Calculated properties

According to r2SCAN, a nanosheet of Mo2S2SeTe (+0.8% biaxial strain in its plane) has an absorbed-to-incident intensity ratio I_abs/I_0 at 589 nm (free-standing film) of 7.867 % and an absorbed-to-incident intensity ratio I_abs/I_0 at 193 nm (free-standing film) of 11.89 %.